| crystal | symmetry | functional | remark | ballistic conductance per area (across the (001) plane) [×10¹⁵ S/m²] | ballistic conductance per area (across the (100) plane) [×10¹⁵ S/m²] | ballistic conductance per area (across the (110) plane) [×10¹⁵ S/m²] | ballistic conductance per area (across the (101) plane) [×10¹⁵ S/m²] | ballistic conductance per area (across the (111) plane) [×10¹⁵ S/m²] | ballistic conductance per area (mean over all planes) [×10¹⁵ S/m²] |
|---|---|---|---|---|---|---|---|---|---|
| LuOs₂Si₂ | I4/mmm | RPBE | not checked against measurements | 0.681 | 0.594 | 0.570 | 0.619 | 0.579 | 0.633 |